{"formula": "triclinic C18H10F6", "sg": "#2", "case": "at 2 GPa", "xc": "HSE06+D3", "d_max from F to its first coordination shell [angstrom]": 1.347, "volumetric change [%]": -11.28}